Simulation summary

According to transition-state theory on r²SCAN+rVV10 (no better than guessing on published processes), the initial uptake of tricarbonyl(trimethylenemethane)ruthenium after the inhibitor (dimethylamino)trimethylsilane (100 Pa; a layer with a one-molecule gap in each cell wherever it stays) on bare TiN(100) vs. amorphous SiO2 (4.1 OH nm⁻²) (precursor pressure of 10 Pa) (remark: this method missed its lab check on sticking probabilities; first steps on ideal surfaces, not a film's selectivity; one patch of a glass that a learned potential made; the limits are for a further step that takes 1 s or no time; the reference surface relaxed to a lower form; the slab has a lower form; this approach missed its lab check on selectivity; uptake on SiO2 is rough) has a lower limit of log10 of the uptake rate on TiN(100) over that on SiO2 (250 °C) of 12.1 and a upper limit of log10 of the uptake rate on TiN(100) over that on SiO2 (250 °C) of 17.4.